Calculated properties

rev-vdW-DF2 run on the reaction Mo(N(CH3)2)4* → Mo(CH3NCH2)(N(CH3)2)3* + H* on Mo(321) precovered with 5.4 Al per nm², 1.67 nm² cell finished: C-H distance in the transition state (breaking bond) = 1.51 Å, magnitude of the transition state's imaginary frequency (rigid slab) = 790 cm-1, net Bader charge on the adsorbate in the transition state = -1.79 e, zero-point correction to the forward barrier = -0.15 eV
rev-vdW-DF2 run on surface step CH2C(O)CCHC* + O* → CHC(O)CCHC* + OH* on the (100) face of iridium (remark: a lower path, on which other bonds change too, may exist) finished: C-H distance in the transition state (breaking bond) = 1.41 Å, H-O distance in the transition state (forming bond) = 1.24 Å, magnitude of the transition state's imaginary frequency (rigid slab) = 1518 cm-1, net Bader charge on the adsorbate in the transition state = -1.23 e, zero-point correction to the forward barrier = -0.15 eV
rev-vdW-DF2 run on the reaction Ni(Me-amd)2* → Ni(CH3NC(CH3)NCH2)(Me-amd)* + H* on Al/Ni-terminated NiAl(110) precovered with 11.0 H per nm², 1.64 nm² cell, Me-amd: N,N'-dimethylacetamidinate finished: C-H distance in the transition state (breaking bond) = 2.15 Å, magnitude of the transition state's imaginary frequency (rigid slab) = 439 cm-1, net Bader charge on the adsorbate in the transition state = -1.81 e, zero-point correction to the forward barrier = -0.18 eV
rev-vdW-DF2 run on CH3NH* → CH2NH* + H* on the Al-terminated Ni2Al3(10-11) surface (remark: the barrier may be too low, as DFT didn't follow the whole path) finished: C-H distance in the transition state (breaking bond) = 2.12 Å, magnitude of the transition state's imaginary frequency (rigid slab) = 95 cm-1, net Bader charge on the adsorbate in the transition state = -0.93 e, zero-point correction to the forward barrier = -0.16 eV